We ran r²SCAN-D4//PBE0-D3(BJ) on the gas-phase reaction ZnH(OiPr) → ZnH(OH) + propene (remark: not checked against measurements) and found that its reaction enthalpy at 298 K is 60.7 kJ/mol. When the gas-phase silylation reaction NbCl₅ + SiHCl₃ → Nb(SiCl₃)Cl₄ + HCl is calculated with PBE0-D3(BJ)//ωB97X-D3(BJ) (remark: not checked against measurements), the enthalpy of reaction at 298 K is 87.9 kJ/mol. When the gas-phase reaction Ta(vinyl)F4 → TaHF4 + C2H2 is calculated with PBE0-D3(BJ) (remark: not checked against measurements), the reaction enthalpy at 298 K is 212.5 kJ/mol and the ΔS(298 K, 1 bar) for the reaction is 141 J/(mol K). When the gas-phase oxidative addition NbCp(CO)3 + H2 → NbH2Cp(CO)3 is calculated with PW6B95-D3(BJ)//ωB97X-D3(BJ) (remark: the same calculation in ωB97M-V missed its lab check on transition metals' reaction enthalpies), the enthalpy of reaction at 298 K is -72.9 kJ/mol. When the gas-phase reaction Al(CH3CH(CH2)CH3)2I → AlI + CH3CH(CH3)CH2CH2CH(CH3)CH3 is calculated with ωB97M-V//PBE0-D3(BJ) (remark: not checked against measurements), the reaction enthalpy at 298 K is 89.9 kJ/mol. We ran ωB97M-V//ωB97X-D3(BJ) on the vapor-phase conversion of BF₃ and AlCl₃ into BClF₂ and AlCl₂F by exchange of ligands (remark: not checked against measurements) and found that its enthalpy of reaction at 298 K is 40.2 kJ/mol, its Gibbs free energy change for the reaction at 100 °C and 1 bar is 33.2 kJ/mol, its Gibbs free energy change for the reaction at 200 °C and 1 bar is 31.2 kJ/mol, its Gibbs free energy change for the reaction at 300 °C and 1 bar is 29.2 kJ/mol and its Gibbs free energy change for the reaction at 400 °C and 1 bar is 27.1 kJ/mol. When the gas-phase reaction ZrCl3(OMe) → ZrHCl3 + HCHO is calculated with ωB97M(2)//PBE0-D3(BJ) (remark: not checked against measurements), the reaction enthalpy at 298 K is 294.4 kJ/mol. When the vapor-phase conversion of ScBr₃ and AlCl₃ into ScBr₂Cl and AlBrCl₂ by exchange of ligands is calculated with CCSD(T)//ωB97X-D3(BJ) (remark: not checked against measurements), the enthalpy of reaction at 298 K is 3.3 kJ/mol.